- Ta2Ge3Si (P3112), (11-21) surface: r2SCAN meta-GGA γ_surf 1.69 J/m^2
- Pb₁₆Zr₃Ti₁₂TeO₄₈ (I4mm, #107): r²SCANh magnetic moment 0.00 μB per atom
- Zr3CuN (Cmcm), (130) surface: r2SCAN meta-GGA E_vac − E_F 3.70 eV
- BaMgGe (P4/nmm), (001) surface: r2SCAN meta-GGA r2SCAN energy change on adsorption of NH₃ without dissociation -0.48 eV